PdSi (space group P213)
functional: optB88-vdW
remark: doubtful: it includes the strain energy of another functional's geometry
formation energy: -0.20 eV atom⁻¹
measured: PdSi (Pnma): formation enthalpy = -54 kJ/mol

NbWS2Te2 (space group Cm)
functional: rev-vdW-DF2
formation energy: -0.63 eV atom⁻¹